Calculated properties

formula & case & theory & remark & initial-state gallium 1s core-electron binding energy minus its mean value in the film without defects [eV] & initial-state chemical shift of the Ga 1s XPS binding energy from the same atom's defect-free value [eV] \\
\hline
amorphous Ga$_{2}$O$_{3}$ (a-Ga$_{2}$O$_{3}$) & Ga atom (bonded to 4 O; to 5 O without the defect; 2.12 Å from the defect) at an O vacancy (charge 0; the missing O was bonded to 3 Ga; nearest metals Ga at 1.4 Å, Ga at 1.6 Å, Ga at 2.1 Å, Ga at 3.0 Å and Ga at 3.4 Å) & DFT (r2SCAN) & not checked against measurements; a learned potential made the glass; with the core hole its sign may differ & 0.41 & 0.52 \\
low-density amorphous structure of InGaZnO$_{4}$ at 4.75 grams per cubic centimetre & Ga atom (bonded to 4 O; 3.81 Å from the defect) at interstitial H (charge -1; as H on metal; nearest metals Zn at 1.7 Å, In at 2.1 Å, Zn at 2.9 Å, In at 2.9 Å and Ga at 3.3 Å) & DFT (r2SCAN) & not checked against measurements; a learned potential made the glass; usually not the lowest form at this charge; without the cell's charged background, about 0.2 eV higher per unit of positive charge; with the core hole its sign may differ & 0.28 & -0.09 \\
amorphous Ga-Zn-O with Ga:Zn = 5:1 & Ga atom (bonded to 4 O; 3.69 Å from the defect) at an O vacancy holding two H (charge 0; as two H on metals; the missing O was bonded to 3 Ga; nearest metals Ga at 1.6 Å, Ga at 2.0 Å, Ga at 2.1 Å, Ga at 3.5 Å and Ga at 3.5 Å) & DFT (r2SCAN) & not checked against measurements; a learned potential made the glass; with the core hole its sign may differ & 0.38 & 0.11 \\
amorphous oxide with a metal composition of In:Ga:Zn = 1:3:2 & Ga atom (neighbours O at 1.85, 1.86 and 1.87 Å; H at 1.57 Å; nearest metal Ga at 3.03 Å; 1.57 Å from the defect) at interstitial H (charge -1; as H on metal; nearest metals Ga at 1.6 Å, Ga at 2.4 Å, Zn at 2.4 Å, Ga at 2.8 Å and Zn at 2.9 Å) & DFT (r2SCAN) & not checked against measurements; a learned potential made the glass; usually not the lowest form at this charge; includes a lasting rearrangement of the glass; without the cell's charged background, about 0.2 eV higher per unit of positive charge; with the core hole its sign may differ & 0.24 & 0.33 \\
amorphous In-Ga-Zn oxide (In:Ga:Zn = 1:1:4) & Ga atom (bonded to 4 O; 3.99 Å from the defect) at an O vacancy (charge +2; the missing O was bonded to 4 Zn; nearest metals Zn at 2.0 Å, Zn at 2.1 Å, Zn at 2.2 Å, Zn at 2.8 Å and Zn at 3.3 Å) & DFT (r2SCAN) & not checked against measurements; a learned potential made the glass; without the cell's charged background, about 0.2 eV higher per unit of positive charge; with the core hole its sign may differ & -0.07 & -0.19 \\
amorphous oxide with a metal composition of In:Ga:Zn = 2:3:1 & Ga atom (with a share of the trapped electrons; neighbours O at 1.92, 1.92, 1.96 and 2.02 Å; nearest metal Ga at 2.65 Å; 2.22 Å from the defect) at an O vacancy holding one H (charge -1; as H on metal; the missing O was bonded to 1 In and 2 Ga; nearest metals Ga at 2.0 Å, In at 2.1 Å, Ga at 2.2 Å, Ga at 2.6 Å and Ga at 3.4 Å) & DFT (r2SCAN) & not checked against measurements; a learned potential made the glass; it may ionize in a larger cell; metals trap two of the electrons, and in HSE06 such forms are almost never as stable as charge +1; without the cell's charged background, about 0.2 eV higher per unit of positive charge; with the core hole its sign may differ & -0.44 & 0.01 \\
amorphous oxide with a metal composition of In:Ga:Zn = 1:2:1 & Ga atom (bonded to 5 O; to 4 O without the defect; 3.91 Å from the defect) at interstitial H (charge -1; as a hydroxyl; nearest metals In at 2.5 Å, In at 2.6 Å, In at 2.6 Å, Ga at 2.9 Å and In at 3.0 Å) & DFT (r2SCAN) & not checked against measurements; a learned potential made the glass; it may ionize in a larger cell; metals trap two of the electrons, and in HSE06 such forms are almost never as stable as charge +1; includes a lasting rearrangement of the glass; without the cell's charged background, about 0.2 eV higher per unit of positive charge; with the core hole its sign may differ & 0.08 & -0.16 \\